Simulation summary

Q: What does binary-encounter-Bethe (BEB) theory on G0W0 levels//ωB97X-D3(BJ) give for gaseous SiH2(NHtBu)2 (name: bis(tert-butylamino)silane (BTBAS)) (remark: not checked against measurements)?
A: The electron energy at the ionization cross section maximum is 72 eV.

Q: What does binary-encounter-Bethe (BEB) theory on G0W0 levels//ωB97X-D3(BJ) give for gaseous Si(O)H2 (name: dihydridooxosilicon) (remark: not checked against measurements)?
A: The electron energy at the ionization cross section maximum is 74 eV.